First-principles data

We ran r2SCAN on beta-Si₂Sr (space group #141) and found that its Re(ε) at 633 nm is -3.5 and its absorptive part ε2 of the complex permittivity for 633 nm light is 11.
When Hf₆In₂Pt (space group #189) is calculated with r2SCAN, the Re(ε) at 633 nm is 4.2 and the absorptive part ε2 of the complex permittivity for 633 nm light is 20.
When IrNbNi₂ (space group #59) is calculated with r2SCAN, the Re(ε) at 633 nm is 8.1 and the absorptive part ε2 of the complex permittivity for 633 nm light is 34.
When HgBiSb (space group P21/m) is calculated with r²SCAN+rVV10, the Re(ε) at 633 nm is 23 and the absorptive part ε2 of the complex permittivity for 633 nm light is 20.
When Ti4NbCo3 (space group Pmmm) is calculated with r2SCAN, the Re(ε) at 633 nm is 2.8 and the absorptive part ε2 of the complex permittivity for 633 nm light is 29.
We ran r2SCAN on Cu₄P₃Y (space group #123) and found that its Re(ε) at 633 nm is 7.7 and its absorptive part ε2 of the complex permittivity for 633 nm light is 16.
When Ca₂GaGe₄Pt₃ (space group #115) is calculated with r2SCAN, the Re(ε) at 633 nm is -4.2 and the absorptive part ε2 of the complex permittivity for 633 nm light is 14.
We ran r2SCAN on CdLi₂Sb (space group #225) and found that its Re(ε) at 633 nm is 12 and its absorptive part ε2 of the complex permittivity for 633 nm light is 16.
We ran r2SCAN on InNZr₃ (space group #12) and found that its Re(ε) at 633 nm is 3.7 and its absorptive part ε2 of the complex permittivity for 633 nm light is 21.
When ordered PtGa₀.₇₅Al₀.₂₅ (space group #146) is calculated with r2SCAN, the Re(ε) at 633 nm is 5.9 and the absorptive part ε2 of the complex permittivity for 633 nm light is 18.
When AuCaCuSi₂ (space group #119) is calculated with r2SCAN, the Re(ε) at 633 nm is 1.2 and the absorptive part ε2 of the complex permittivity for 633 nm light is 7.6.
When Ba₂Cu₂Rh (space group #166) is calculated with r²SCAN+rVV10, the Re(ε) at 633 nm is -0.24 and the absorptive part ε2 of the complex permittivity for 633 nm light is 8.9.
When NiAl3 (space group P42/n) is calculated with r2SCAN, the Re(ε) at 633 nm is -13 and the absorptive part ε2 of the complex permittivity for 633 nm light is 26.
We ran r²SCAN+rVV10 on ZnAlSn2As4 (space group I-42m) and found that its Re(ε) at 633 nm is 9.8 and its absorptive part ε2 of the complex permittivity for 633 nm light is 1.8.
We ran r2SCAN on Cu₅InPt₆ (space group #10) and found that its Re(ε) at 633 nm is -6.7 and its absorptive part ε2 of the complex permittivity for 633 nm light is 16.
We ran r2SCAN on Ba3ScTi2O9 (space group P-3m1) and found that its Re(ε) at 633 nm is 4.5 and its absorptive part ε2 of the complex permittivity for 633 nm light is 0.08.